Computed values

ZrTi2Al2 (space group P4/mbm, no. 127) / DFT (r2SCAN) / magnetic moment: 0.00 μB/atom
MoO(PO4) (space group P-1) / r2SCAN+U / magnetic moment: 0.00 μB/atom
CuPtAsO6 (space group P-31c, no. 163) / DFT (r2SCAN) / magnetic moment: 0.22 μB/atom
FeInF5 (space group Immm) / r2SCAN+U / magnetic moment: 0.00 μB/atom
NH4V(HPO3)2 (space group Cmc21, no. 36) / r2SCAN+U+rVV10 / magnetic moment: 0.00 μB/atom
K2IrCl4F2 (space group I4/mmm) / DFT (r2SCAN) / magnetic moment: 0.00 μB/atom
SrPaCl6 (space group C2/m, no. 12) / r2SCAN+rVV10 / magnetic moment: 0.12 μB/atom
Sc2CoZn16 (space group R3m, no. 160) / DFT (r2SCAN) / magnetic moment: 0.00 μB/atom
SrRhAsF (space group P4/nmm, no. 129) / DFT (r2SCAN) / magnetic moment: 0.09 μB/atom
(NH4)2Mn(H2P2O7)2·2H2O (space group P-1, no. 2) / r2SCAN+U+rVV10 / magnetic moment: 0.13 μB/atom
Sc9Al3N2 (space group P-3m1, no. 164) / DFT (r2SCAN) / magnetic moment: 0.13 μB/atom
GdAsS (space group Pnma) / DFT (r2SCAN) / magnetic moment: 0.00 μB/atom